At the RPBE on r2SCAN geometries level, a single interstitial Y atom in a-Ru50Ti50 (initially placed in the largest voids and relaxed, averaged over sites) (remark: the same calculation in r2SCAN missed its lab check; a learned potential made the glass; the glass settled further at some sites; single hops understate the barrier to diffusion) shows a smallest single-jump activation barrier of 1.62 eV. According to PBEsol on r2SCAN geometries, a single interstitial In atom in a-Ru50Zr50 (initially placed in the largest voids and relaxed, averaged over sites) (remark: the same calculation in r2SCAN missed its lab check; a learned potential made the glass; a lower path may be missing; some hops end in hardly any well; single hops understate the barrier to diffusion) has a smallest single-jump activation barrier of 1.75 eV.